[GGA-PBEsol] Ba2ZrPbO6 (Fm-3m): Voigt–Reuss–Hill shear modulus = 79.03 GPa, E_VRH = 200.0 GPa, C11 = 265.6 GPa, C12 = 80.58 GPa, C44 = 71.12 GPa
[GGA-PBEsol] rock-salt lead telluride (Fm-3m): Voigt–Reuss–Hill shear modulus = 27.57 GPa, E_VRH = 68.74 GPa, C11 = 126.9 GPa, C12 = 4.40 GPa, C44 = 15.08 GPa [experiment: shear modulus 21.1 GPa (rock salt, ultrasonic sound velocity), Young's modulus 54.1 GPa (300 K, from measured sound speeds, ultrasonic pulse-echo), C11 107.95 GPa (single crystal, 303.2 K), C12 7.68 GPa (302 K, ultrasonic pulse-echo), C44 13 GPa (rock salt, 300 K)]
[PET-OMAD-S (machine-learned potential)] YInAlN3 (C2/m): Voigt–Reuss–Hill shear modulus = 101.5 GPa, E_VRH = 254.4 GPa, VRH Poisson's ratio = 0.253, aggregate compressional wave velocity VP = 6.967 km s⁻¹, polycrystalline transverse sound velocity = 4.009 km s⁻¹, Debye temperature from elastic wave velocities = 579.8 K
[EAM (force field)] Ni3Al7 (Im-3m): Voigt–Reuss–Hill shear modulus = 10.62 GPa, E_VRH = 30.69 GPa, C11 = 111.2 GPa, C12 = 84.03 GPa, C44 = 8.99 GPa
[PBE+D3(BJ)] SnSSe (P3m1): Voigt–Reuss–Hill shear modulus = 20.07 GPa, E_VRH = 50.35 GPa, C11 = 112.2 GPa, C12 = 30.33 GPa, C13 = 13.91 GPa
[MACE-MPA-0 (machine-learned potential)] ordered Ta0.5Nb0.5P (Cm): Voigt–Reuss–Hill shear modulus = 112.5 GPa, E_VRH = 282.5 GPa, VRH Poisson's ratio = 0.256, aggregate compressional wave velocity VP = 6.167 km s⁻¹, polycrystalline transverse sound velocity = 3.533 km s⁻¹, Debye temperature from elastic wave velocities = 469.0 K
[SevenNet-l3i5 (machine-learned potential)] TaPV2O10 (P4): Voigt–Reuss–Hill shear modulus = 20.49 GPa, E_VRH = 49.23 GPa, VRH Poisson's ratio = 0.201, aggregate compressional wave velocity VP = 3.566 km s⁻¹, polycrystalline transverse sound velocity = 2.181 km s⁻¹, Debye temperature from elastic wave velocities = 304.6 K
[MACE-MPA-0 (machine-learned potential)] Mg2CdHg3O6 (R3): Voigt–Reuss–Hill shear modulus = 18.24 GPa, E_VRH = 51.03 GPa, C11 = 103.9 GPa, C12 = 66.40 GPa, C13 = 67.14 GPa, C33 = 162.8 GPa